DFT results

crystal & space group & system & method & remark & result & measured \\
\hline
1T-HfSe$_{2}$ & #164 & +0.5% biaxial strain in the (0001) plane & HSE06 & - & computed band gap 0.91 eV & unstrained HfSe2 (P-3m1): band gap = 1.1 eV \\
TiSn$_{3}$S$_{8}$ & #166 & +2% uniaxial strain along [1-100], other dimensions held & HSE06 & - & computed smallest direct gap 1.403 eV & - \\
Co$_{5}$Al$_{2}$Cu & #156 & - & EAM (force field) & - & bulk modulus 103 GPa & - \\
MnRuPt3Ni3 & P4mm & +3% biaxial strain in the (001) plane & GGA-PBE & - & density of states within about 0.2 eV of the Fermi level 1.232 states/eV per atom; spin polarisation near the Fermi level -11.78 %; largest spin moment on one atom 3.640 μB; energy relative to the unstrained cell 16.73 meV/atom; mean in-plane stress, positive in tension 6.125 GPa & - \\
TlZnCoF$_{6}$ & #163 & - & PBE+U & - & largest spin moment on one atom 2.800 μB & - \\
B2 ZrPt & - & - & GGA-PBE & - & density of states within about 0.2 eV of the Fermi level 1.018 states/eV per atom; mean Fermi velocity 5.522 10⁵ m/s & - \\
AuCuSn$_{8}$ & #21 & -0.5% biaxial strain in the (001) plane & GGA-PBE & - & density of states within about 0.2 eV of the Fermi level 0.442 states/eV per atom; energy relative to the unstrained cell 0.664 meV/atom & - \\
Y$_{3}$MnNi$_{5}$ & #148 & - & GGA-PBE & - & formation energy -0.29 eV/atom & - \\
Ti3MoN4 & Cmmm & - & PET-OMat-S (machine-learned potential) & without LO-TO splitting & highest zone-center phonon frequency 577 cm-1 & - \\
PdReTe$_{4}$ & #164 & at 3 GPa & LDA & - & density of states within about 0.2 eV of the Fermi level 0.887 states/eV per atom & - \\
WTeCrMoSe$_{12}$ & #75 & - & GGA-PBEsol & - & formation energy -0.02 eV/atom & - \\
Zn$_{4}$OSe$_{3}$ & #160 & - & MACE-MPA-0+D3(BJ) (machine-learned potential) & - & volume 19.9 Å³/atom & - \\